Computed values

the gas-phase dissociative ionization e⁻ + tBuCOOH → (CH3)3CCO2⁺ (as loosely held pieces) + H + 2 e⁻ (parent molecule: pivalic acid) was studied in CCSD(T)//ωB97X-D3(BJ), where its thermochemical threshold energy at 0 K equals 10.42 eV.

Within LAK + Boltzmann transport with a constant mean free path, Co₃HfB₂ (space group P6/mmm) (relaxed using the r2SCAN functional) (remark: the same calculation in r2SCAN missed its lab check; the lattice has imaginary phonons at 295 K in one or more functionals; so anisotropic that a polycrystal's value can lie far from the mean) is found to have an apparent carrier density from the size of the mean Hall coefficient at 295 K of 5.87 ×10²² cm⁻³ and a Hall mobility at 295 K per nm of mean free path of 0.891 cm²/(V s).

one added water molecule (whole or as two hydroxyls) in amorphous In-Ga oxide (In:Ga = 1:2) (at a site beside a void where it rests at charge 0 as two hydroxyls, with O bonded to In at 2.20 Å, In at 2.42 Å, In at 2.51 Å, and O bonded to Ga at 1.94 Å, Ga at 2.00 Å) was studied in HSE06 (remark: a learned potential made the glass; not checked against measurements, and a related check on crystals missed; one site in one model), where its energy as two hydroxyls less that as the whole molecule equals -0.15 eV.

gaseous SiH2(NHtBu)2 (name: bis(tert-butylamino)silane (BTBAS)) was studied in ωB97M-V without VV10//ωB97X-D3(BJ) (remark: not checked against measurements), where its mean static electronic polarizability equals 21.2 Å³.

a zero-bias junction of FE Hf₀.₅Zr₀.₅O₂(001) (Pca2_1) with Mo-terminated MoN(0001) on both sides (idealized single-domain stack with sharp interfaces, ordered alloy film of 8 cation planes, its in-plane lattice imposed on MoN (NiAs prototype), polarization taken as the change from cubic fluorite) was studied in RPBE on r²SCAN+rVV10 geometries (remark: not checked against measurements; the electrode is strained by up to 8.1%), where its out-of-plane electric field in the film (negative if it opposes the polarization) equals 4.1 MV/cm.

An N atom (bonded to N) of intact adsorbed N2 on bare Ru(0001) (coverage 0.99 per nm²) was studied in r²SCAN ΔSCF on r²SCAN+rVV10 geometries (remark: not checked against measurements), where its core-level N 1s binding-energy shift (relative to N bonded to N in gaseous N2, after adding the adsorbate-free surface's work function) equals -6.17 eV, its initial-state part of the N 1s shift (relative to N bonded to N in gaseous N2, after adding the adsorbate-free surface's work function) equals -0.02 eV and its final-state (screening) part of the N 1s shift (relative to N bonded to N in gaseous N2, after adding the adsorbate-free surface's work function) equals -6.15 eV.

HfBr₄ adsorbate on NH₂/NH-terminated β-Si₃N₄(0001) (6.0 NH₂ nm⁻², 6.0 NH nm⁻²) (adsorbed as the whole molecule, 0.67 per square nanometre) was studied in r²SCAN+rVV10, where its deformation energy of the surface equals 0.80 eV, its deformation energy of the adsorbate equals 1.72 eV, its interaction energy of the deformed adsorbate and surface equals -3.81 eV, its nonlocal dispersion term of the adsorption energy equals -0.50 eV, its zero-point energy change on adsorption equals 0.01 eV and its highest harmonic wavenumber of the adsorbate equals 250 cm-1.

the gas-phase reaction SiCl(NMe2)3 → SiCl(NMe2)2 + NMe2 was studied in a collision-limit estimate on r²SCAN-D4//PBE0-D3(BJ) (remark: not checked against measurements), where its log10 of an upper bound on the high-pressure rate constant in s⁻¹ (200 °C) equals -20.8, its log10 of an upper bound on the high-pressure rate constant in s⁻¹ (300 °C) equals -13.6 and its log10 of an upper bound on the high-pressure rate constant in s⁻¹ (400 °C) equals -8.6.

the C–Ca pair (neutral atoms, isolated) (spin-polarized (unrestricted), lowest state found) was studied in scalar-relativistic r²SCAN (remark: spin-contaminated, so the true ground state's may differ), where its net number of unpaired spins (0.15 Å apart) equals 0.00, its net number of unpaired spins (0.2 Å apart) equals 0.00, its net number of unpaired spins (0.25 Å apart) equals 0.00 and its net number of unpaired spins (0.3 Å apart) equals 0.00.

A N-on-O antisite defect in sinoite (disilicon dinitride oxide) (charge 0, spin 1/2, about Cs symmetry, nucleus: Si with 1 O at 1.62 Å and 3 N at 1.72 to 1.73 Å, 3.87 Å from the atom with the most spin, mean of 2 alike) was studied in r²SCAN on HSE06 geometries (remark: the isotropic part lacks core polarization), where its isotropic ²⁹Si hyperfine coupling a equals 1.72 MHz and its axial ²⁹Si hyperfine coupling b (A∥ = a + 2b) equals -0.31 MHz.

Within r²SCAN+rVV10, wz-GaN with a cation-site B concentration of 8.33% ((0001)-oriented film at -3% biaxial strain, single Ga₄₄B₄N₄₈ special quasirandom structure, monodomain) (remark: this method missed its lab check; functionals disagree widely) is found to have a piezoelectric constant d33,f of a clamped film (along its normal) of 0.13 pm/V.

SiHCl3 adsorbed on clean p(2×2)-reconstructed Si(100) surface with asymmetric dimers (surface cell area 1.18 nm², p = 10 Pa) was studied in transition-state theory on r²SCAN+rVV10, where its log10 of the equilibrium fractional coverage by the intact molecule, ignoring reactions (250 °C) equals -8.5.